Computed values

a-Al2O3 (7.2 OH/nm²), WOCl4 adsorbed on a full inhibitor layer of (dimethylamino)trimethylsilane (bound by SiMe3(NMe2) + H* → SiC3H9* + C2H7N; 2.7 per nm²), 1.11 nm² surface unit cell, gas-phase pressure of 10 Pa by transition-state theory on HSE06-D3(BJ)//r²SCAN+rVV10 (remark: not checked against measurements; one patch of a glass that a learned potential made; the slab has a lower form; with estimated vibrations) -> log10 of the equilibrium fractional coverage by the intact molecule, ignoring reactions (400 °C) -7.2
clean Mo(110), MoCl5 adsorbed on a full inhibitor layer of (dimethylamino)dimethyl(octyl)silane (bound by SiMe2(nOct)(NMe2) → SiC12H28N* + ½ H2; 2.6 per nm²), 1.54 nm² surface unit cell, gas-phase pressure of 10 Pa by transition-state theory on r²SCAN+rVV10 (remark: not checked against measurements; each molecule is taken to wait as the bound ion; the adsorbed precursor is ionized, so this holds only at about one per cell; with estimated vibrations) -> log10 of the equilibrium fractional coverage by the intact molecule, ignoring reactions (400 °C) 0.0
clean Ru(0001), (cyclopentadienyl)tris(dimethylamido)hafnium adsorbed on a full inhibitor layer of (dimethylamino)trimethylsilane (bound by SiMe3(NMe2) → SiC5H14N* + ½ H2; 1.9 per nm²), 1.57 nm² surface unit cell, gas-phase pressure of 10 Pa by transition-state theory on optB88-vdW//r²SCAN+rVV10 (remark: not checked against measurements; with estimated vibrations) -> log10 of the equilibrium fractional coverage by the intact molecule, ignoring reactions (250 °C) -7.2
clean W(110), MoCl5 adsorbed on a full inhibitor layer of CF3C2H4SH (bound by CF3C2H4SH → C3H4SF3* + ½ H2; 6.1 per nm²), 1.48 nm² surface unit cell, gas-phase pressure of 10 Pa by transition-state theory on rev-vdW-DF2//r²SCAN+rVV10 (remark: not checked against measurements; with estimated vibrations) -> log10 of the equilibrium fractional coverage by the intact molecule, ignoring reactions (400 °C) -11.7